{"formula": "amorphous indium gallium zinc oxide with an atomic ratio of In:Ga:Zn = 3:2:1", "case": "Ga atom (with a share of the trapped electrons; neighbours O at 1.88, 1.91 and 1.93 Å; nearest metal In at 2.96 Å; 1.59 Å from the defect) at an O vacancy (charge 0; the missing O was bonded to 3 In and 1 Ga; nearest metals Ga at 1.6 Å, In at 2.0 Å, In at 2.6 Å, In at 2.6 Å and In at 3.6 Å)", "xc": "HSE06 on r2SCAN geometries", "remark": "such values missed their lab check; a learned potential made the glass; the sign means little, as η is near 1", "⁷¹Ga C_Q [MHz]": 16.6, "quadrupolar asymmetry parameter η_Q": 0.98}
{"formula": "Ta interstitial in a-Si₂N₂O", "case": "Fermi level at mid-gap", "xc": "PBEsol on r2SCAN geometries", "remark": "not checked against measurements; a learned potential made the glass; the guest binds to a flaw of the glass in some cells; this method may prefer other sites", "lowest-energy charge state [e]": 1}
{"formula": "tantalum nitride", "sg": "No. 225", "case": "free-standing (100) slab, 1.1 nm thick,, 5 atomic layers, 300 K, current along [001]", "xc": "RPBE on rescaled r2SCAN geometries", "remark": "not checked against measurements", "ballistic conductance divided by width (G_b/W) [G₀/nm]": 14.4, "Sharvin conductance per unit cross section G_Sh/A [×10¹⁵ S/m²]": 1.00, "ballistic conductance per area normalized to the bulk value": 0.690, "electrical conductivity normalized to the bulk value for the same constant relaxation time": 0.479}
{"formula": "initially bare NiSi(010), in the setting Pnma, whose b is the shortest axis, after adsorbing 10.6 O per nm²", "case": "reaction 1/2 O2(g) → O(surface), 1.13 nm² cell", "xc": "rev-vdW-DF2//r2SCAN+rVV10", "remark": "not checked against measurements; a rebuilt layer, which a real surface needn't reach; the starting surface has a lower form", "integral reaction energy at this coverage, averaged from zero coverage [eV]": -3.89, "mean energy change of the reaction on going from 7.1 nm⁻² to this coverage [eV]": -4.14}
{"formula": "Mo-Al compound Mo₃Al", "sg": "No. 223", "case": "Sc_Al", "xc": "RPBE on r2SCAN geometries", "remark": "not checked against measurements", "heat of solution of scandium (references: bulk Sc and bulk Al) [eV]": 1.75}
{"formula": "BAs (F-43m) with Ge on 6.25% of the As sites (2.3×10²¹ cm⁻³)", "case": "periodic array of neutral dopants, at the undoped r2SCAN lattice, no spin-orbit coupling", "xc": "DFT (r2SCAN)", "remark": "not checked against measurements", "Fermi level position below the VBM in a rigid-band model of the undoped host with the same number of holes [eV]": 0.596, "Fermi-level DOS of the undoped crystal in the rigid-band approximation (RBA) at the same hole density p [per eV per cm³]": 6.4e+21}
{"formula": "amorphous MgSiO3", "case": "reaction Mg-O + H2 → Mg-H + H-O of one molecule with one Mg-O bond, at one 2.01 Å bond picked for a low transition state, with the attacked Mg bonded to 4 O, and the leaving O to 1 Si and 3 Mg at angles of 88°, 91° and 122° to the bond", "xc": "PBE0-D3(BJ) on r2SCAN+rVV10 geometries", "remark": "a learned potential made the glass", "calculated E_g (Γ point, unreacted cell without the molecule) [eV]": 6.43, "calculated Γ-point electronic gap of the cell in the initial state (molecule in place, not yet reacted) [eV]": 6.47, "calculated Γ-point electronic gap of the cell in the reaction's final state [eV]": 5.74}
{"formula": "single-atom In adsorbate on free-standing penta-PdSe₂ monolayer", "xc": "hybrid DFT (HSE06)", "remark": "not checked against measurements", "binding energy of the free neutral atom to the sheet (positive if bound) [eV]": 1.52}
{"formula": "strontium-substituted HfO₂ in the ferroelectric o-phase (Pca21) with a cation doping level of 6.25%, a compensating vacancy concentration of 3.12% of O sites and sequential dopant filling of adjacent (001) cation layers", "case": "stress-free, Hf30Sr2O62 cell, lowest unconstrained path found for polarization reversal in 32 formula units", "xc": "HSE06 on r2SCAN+rVV10 geometries", "calculated electronic band gap (at the transition state) [eV]": 5.52}
{"formula": "C on Ga's site with added H near the interface of Si3N4 on the polar faces of GaN", "case": "3.7 Å into the GaN from interface 1, the Ga face, (0001), of GaN against Si3N4", "xc": "HISS", "remark": "one site in one model; a metastable level in HSE06; the passivant doesn't stay bonded at the defect; the same calculation in HSE06 missed its lab check", "Fermi level position above the GaN VBM where the stable charge state changes between +2 and +1 [eV]": 2.53, "Fermi level position above the GaN VBM where the stable charge state changes between +1 and 0 [eV]": 2.22}
{"formula": "Si dangling bond (backed by three O) with Sb in place of the Si near the interface of SiO2 on Si0.75Ge0.25(110) strained to Si", "case": "4.3 Å into the amorphous SiO2 from interface 2", "xc": "hybrid DFT (HSE06)", "remark": "one site in one model; not checked against measurements", "passivation reaction energy (negative if exothermic) exchanging atoms with rhombohedral Sb and Si (Fermi level at mid-gap of Si0.75Ge0.25) [eV]": 1.77}
{"formula": "slab model of the orthorhombic Pca21 ZrO₂ (001) surface (free-standing, 6 cation layers)", "case": "polar axis c, 1×2 cell, with 2 × (OH⁻ added on the positive face and H⁺ added on the negative face), doped with 1 Nb for Zr and 1 N for O per 53 Å² cell, dopants in the outermost cation layer at the polarization's positive face", "xc": "LDA on r2SCAN+rVV10 geometries", "remark": "not checked against measurements; includes a lasting rearrangement of the host; sensitive to the arrangement of H", "E_vac offset change vs. undoped film (P+ face minus P− face) [eV]": -0.19}
{"formula": "amorphous indium gallium oxide with an atomic In:Ga ratio of 1:5", "case": "Ga atom (bonded to 5 O at 1.90 to 2.00 Å), defect-free, quenched sample 5", "xc": "DFT (r2SCAN)", "remark": "such values missed their lab check; a learned potential made the glass", "⁷¹Ga C_Q [MHz]": -12.9, "quadrupolar asymmetry parameter η_Q": 0.54}
{"formula": "substitutional Zn at the Ru site 2.1 Å below the Al/Ru-terminated RuAl(110) surface", "xc": "r2SCAN+rVV10 on rescaled rev-vdW-DF2 geometries", "remark": "the same calculation in rev-vdW-DF2 missed its lab check on pure metals; the slab may have a lower magnetic state", "substitutional energy of Zn at the Ru site (μ_Zn and μ_Ru from the pure solids) [eV]": 0.25, "ΔE_seg (this site minus the equivalent site at 4.2 Å depth) [eV]": -0.21}
{"formula": "HfO2", "sg": "Pca21", "case": "N on O's site, on the O site with 4 Hf neighbours at a mean 2.18 Å, net spin 0 μB at charge +5 and 1 μB at charge +4, in a metastable form at charge +5", "xc": "DD-r2SCAN", "remark": "it has rearranged away from the named sites; a lower electronic state was found; one charge is never the lowest (negative U); an unsure charge correction; a lower structure may be missing; such barriers missed their lab check, and real ones can be far lower", "hole capture barrier E_b (classical, CCD, initial charge state q = +4) [eV]": 0.16, "Marcus-theory energy barrier to hole capture, initial charge +4 [eV]": 0.16}
{"formula": "osmium", "sg": "No. 194", "case": "Co solute atom at an Os lattice site near the I2 SF on (0001)", "xc": "DFT (r2SCAN)", "remark": "not checked against measurements; the reference site may not be converged", "segregation energy at the site closest to the fault plane (negative = bound) [eV]": -0.148}
{"formula": "Mn occupying Al sites at a symmetric tilt boundary in CsCl-type NiAl (Σ = 5, boundary plane (210), tilt axis [001])", "case": "1.36 solute atoms per nm²", "xc": "r2SCAN + Landauer transport", "remark": "this method missed its lab check on pure metals' clean boundaries; what a magnetic solute adds depends strongly on the functional; may not be converged", "spin-up specific resistance [fΩ m²]": 1.69, "specific resistance, ↓ spin channel only [fΩ m²]": 1.75}
{"formula": "diamond cubic silicon", "sg": "No. 227", "case": "Se_Si-Clᵢ complex, net spin 0 μB at charge +1 and 1 μB at charge 0", "xc": "HISS", "remark": "it has rearranged away from the named sites; depends on the cell's size; such barriers missed their lab check, and real ones can be far lower", "Marcus barrier for electron capture in charge state +1 [eV]": 0.03}
{"formula": "amorphous In-Ga-Zn oxide (In:Ga:Zn = 2:1:2)", "case": "O atom (bonded to 2 In and 2 Zn at 1.97 to 2.30 Å), defect-free, quenched sample 5", "xc": "HSE06 on r2SCAN geometries", "remark": "such values missed their lab check; a learned potential made the glass", "¹⁷O quadrupolar coupling constant C_Q [MHz]": -1.64}
{"formula": "(101) surface of α-cristobalite SiO₂ bearing 2.4 trimethylsiloxy and 2.4 OH groups per square nanometer", "case": "C atom (in a molecule with no bond to the surface; bonded to 2 H and 2 C; one of 2 alike) of intact adsorbed BuPO3H2, coverage 0.61 per nm²", "xc": "r2SCAN ΔSCF on r2SCAN+rVV10 geometries", "remark": "not checked against measurements; one of several forms of this termination", "core-level C 1s binding-energy shift (relative to C bonded to 2 H and 2 C in gaseous BuPO3H2, a mean over 2 such atoms) [eV]": -0.64, "initial-state part of the C 1s shift (relative to C bonded to 2 H and 2 C in gaseous BuPO3H2, a mean over 2 such atoms) [eV]": -0.06, "final-state (screening) part of the C 1s shift (relative to C bonded to 2 H and 2 C in gaseous BuPO3H2, a mean over 2 such atoms) [eV]": -0.58}
{"formula": "zinc blende indium phosphide", "case": "C_P-C_P complex, charge +1, spin 1/2, about Cs symmetry, nucleus: In with 3 P at 2.56 to 2.63 Å and 1 In at 3.08 Å, 4.02 Å from the atom with the most spin", "xc": "r2SCAN on HSE06 geometries", "remark": "this charge is never the stable one; the isotropic part lacks core polarization; in a test radical the isotropic part was over 25% off the all-electron value", "isotropic part of the ¹¹⁵In hyperfine interaction [MHz]": 470, "¹¹⁵In dipolar hyperfine coupling T (A∥ = A_iso + 2T) [MHz]": 27.1}
{"formula": "a shorted capacitor of tetragonal (P4mm) BaTiO3 (001) between Pt(001) electrodes", "case": "17 cation planes thick, ending in TiO2, fcc Pt strained to fit the film, abrupt single-domain model, with Al in place of all the outermost cations at its top interface, polarized toward the top interface, reached by spontaneous reversal from the opposite polarity, planes counted from the interface that the polarization points away from", "xc": "r2SCAN+rVV10", "remark": "not checked against measurements", "DOS at the Fermi level in cation layer 1 [per eV per cation]": 0.12, "DOS at the Fermi level in cation layer 2 [per eV per cation]": 0.0082, "DOS at the Fermi level in cation layer 3 [per eV per cation]": 0.011, "DOS at the Fermi level in cation layer 4 [per eV per cation]": 0.00024, "DOS at the Fermi level in cation layer 5 [per eV per cation]": 0.0011, "DOS at the Fermi level in cation layer 6 [per eV per cation]": 1.5e-05}
{"formula": "titanium carbide", "sg": "No. 225", "case": "Arᵢ migration, at rest Ar takes a site of C and pushes that atom out", "xc": "RPBE on rescaled r2SCAN geometries", "remark": "not checked against measurements; the lowest interstitial has a host atom off its site, which may take a high barrier to reach; the small cell strains the saddle, raising its energy; a lower path may have been missed", "classical energy barrier to three-dimensional migration (no ZPE) [eV]": 4.73, "E_m for 3D diffusion (incl. r2SCAN ZPE) [eV]": 4.73}
{"formula": "monoclinic zirconia", "case": "C_O-F_O complex, charge 0, spin 1/2, on the O site with 4 Zr at a mean 2.21 Å and the O site with 3 Zr at a mean 2.09 Å, about C1 symmetry, nucleus: Zr with 5 O at 2.09 to 2.17 Å, 1 F at 2.22 Å and 1 C at 2.24 Å, 2.24 Å from the atom with the most spin", "xc": "DD-PBE0 on HSE06 geometries", "remark": "this charge is never the stable one; the isotropic part is numerically unsure by about 3 MHz; the isotropic part lacks core polarization", "isotropic hyperfine parameter a for zirconium-91 [MHz]": -54.8}